Calculated properties

Compound & Symmetry & Functional & Inverse screening length [Å⁻¹] \\
\hline
tetragonal ordered Cd₀.₅Zn₀.₅S & P4̄m2 & a fit to the RPA's screening (on r2SCAN's bands) & 1.26 \\